First-principles data

the reaction 2 Al(CH3)3(g) + MoO2I2(g) → Mo(s) + 2 AlI(g) + 2 CO(g) + H2(g) + 4 CH4(g) was studied in r2SCAN+rVV10//rev-vdW-DF2 (remark: this method missed its lab check, putting depositions too far uphill), where its electronic energy change of the reaction, ΔE equals 3.90 eV, its reaction free energy ΔG(T = 200 °C, p$_i$ = 1 bar for each gas) equals 0.30 eV, its reaction free energy ΔG(T = 300 °C, p$_i$ = 1 bar for each gas) equals -0.39 eV and its reaction free energy ΔG(T = 400 °C, p$_i$ = 1 bar for each gas) equals -1.07 eV.